Task: estimate the r²SCAN result for AuIn (Cmcm).
Answer: permittivity at 633 nm (ε1) -24 and permittivity at 633 nm (ε2) 24

Q: What does r²SCAN give for GaNi$_3$Sc$_3$ (Cmcm)?
A: The permittivity at 633 nm (ε1) is -1.1 and the permittivity at 633 nm (ε2) is 17.

Q: What does r²SCAN give for N$_3$Y$_2$Zn$_3$Zr$_4$ (C2/c)?
A: The energy of formation is -1.1 eV per atom.

Task: estimate the r2SCAN+rVV10 result for InPY$_2$ (R$\bar{3}$m).
Answer: mean Bader charge (Y) 1.67 e, mean Bader charge (In) -1.37 e and mean Bader charge (P) -1.98 e